First-principles data

Within transition-state theory on optB88-vdW//r2SCAN+rVV10, MoO2Cl2 adsorbed on a full inhibitor layer of aniline (bound by aniline → C6H6N* + ½ H2; 3.5 per nm²), less one molecule per cell, on W(110) surface covered by half a monolayer of oxygen on triply coordinated sites in a (2×1) pattern (1.70 nm² cell) (remark: not checked against measurements; with estimated vibrations) is found to have a molecular desorption activation energy from the local Arrhenius slope at 400 °C of 2.24 eV, a log10(k_des/s⁻¹) for molecular desorption at 250 °C of -3.3, a log10(k_des/s⁻¹) for molecular desorption at 400 °C of 1.5 and a log10(k_des/s⁻¹) for molecular desorption at 550 °C of 4.5. Within r2SCAN+rVV10, the reaction [C6H5N]H* + MoO2(acac)2 → [C6H5N]MoO2(acac)* + Hacac (MoO2(acac)2 = bis(acetylacetonato)dioxomolybdenum) at a full inhibitor layer of aniline (bound by aniline → C6H6N* + ½ H2; 4.5 per nm²), less one molecule per cell, on clean TiN (100) facet (1.78 nm² cell) (remark: not checked against measurements; its electronic state is in doubt; the top may be a constrained point on the way into the layer) is found to have a TS energy relative to separated reactants of -0.50 eV. Dicarbonyl(methylcyclopentadienyl)(nitrosyl)molybdenum adsorbed on a full inhibitor layer of acetic acid (bound by AcOH + OH* → C2H3O2* + H2O; 3.4 per nm²), less one molecule per cell, on amorphous SiO2 with 4.1 OH per nm² (1.45 nm² cell) was studied in transition-state theory on HSE06-D3(BJ)//r2SCAN+rVV10 (remark: not checked against measurements; one patch of a glass that a learned potential made; the slab has a lower form; with estimated vibrations), where its molecular desorption activation energy from the local Arrhenius slope at 250 °C equals 0.66 eV, its log10(k_des/s⁻¹) for molecular desorption at 150 °C equals 10.0, its log10(k_des/s⁻¹) for molecular desorption at 250 °C equals 11.5 and its log10(k_des/s⁻¹) for molecular desorption at 350 °C equals 12.5. The reaction Hf(NEtMe)4 → HfC12H32N4(H)* (in which the surface's O-H bond parts, with what it took from the surface in brackets; Hf(NEtMe)4 = tetrakis(ethylmethylamido)hafnium) on amorphous HfO2 with 6.7 OH/nm² (1.19 nm² cell) was studied in ωB97M-V//r2SCAN+rVV10 (remark: r2SCAN+rVV10 missed its lab check on barriers; one patch of a glass that a learned potential made), where its TS energy relative to separated reactants equals -1.65 eV. Within transition-state theory on r2SCAN+rVV10, the reaction N-H* + Hf(OtBu)4 → N-Hf(OtBu)3* + tBuOH (Hf(OtBu)4 = tetrakis(tert-butoxo)hafnium) on amorphous Si3N4 with 4.3 F and 4.3 NH per nm² (1.16 nm² cell, gas at 10 Pa) (remark: this method missed its lab check on sticking probabilities; crowded by its periodic images; its edge-sharing tetrahedra may be unusually reactive; one patch of a glass that a learned potential made; the slab has a lower form) is found to have a log10 of net reaction events per site per second at 150 °C, disregarding competing reactions of 1.5, a log10 of net reaction events per site per second at 250 °C, disregarding competing reactions of 0.1, a log10 of net reaction events per site per second at 350 °C, disregarding competing reactions of -0.7 and a log10 of net reaction events per site per second at 450 °C, disregarding competing reactions of -1.4. Within r2SCAN+rVV10, the reaction Ru(tmm)(CO)3 → Ru(tmm)(CO)2* + CO* (Ru(tmm)(CO)3 = tricarbonyl(trimethylenemethane)ruthenium) at a full inhibitor layer of butyltrihydroxysilane (bound by Si(nBu)(OH)3 → SiC4H11O3* + ½ H2; 5.1 per nm²), less one molecule per cell, on clean ruthenium (0001) surface (1.57 nm² cell) (remark: the reference layer relaxed to a lower form) is found to have a transition-state Ru-C distance of the reacting pairs, shorter of the two of 2.41 Å, a d_long(Ru-C) of the reacting pairs at the TS of 3.01 Å and a reacting Ru-Ru distance at the TS of 3.60 Å. Within r2SCAN+rVV10, MoO2Cl2 adsorbed on a full inhibitor layer of (dimethylamino)trimethylsilane (bound by SiMe3(NMe2) → SiC5H14N* + ½ H2; 1.9 per nm²) on clean copper (110) surface (1.08 nm² cell) (remark: not checked against measurements) is found to have an adsorption energy for molecular (undissociated) adsorption, negative if favorable of -1.80 eV.